DFT results

amorphous InGaZnO4 quenched at 270 K/ps, Zn atom (bonded to 5 O; 2.94 Å from the defect) at interstitial H (charge -1; as H on metal; nearest metals Ga at 1.6 Å, Zn at 3.0 Å, In at 3.0 Å, Zn at 3.1 Å and Ga at 3.2 Å) by HSE06 on r²SCAN geometries (remark: such values missed their lab check; a learned potential made the glass; usually not the lowest form at this charge; includes a lasting rearrangement of the glass) => quadrupole coupling C_Q of ⁶⁷Zn -25.7 MHz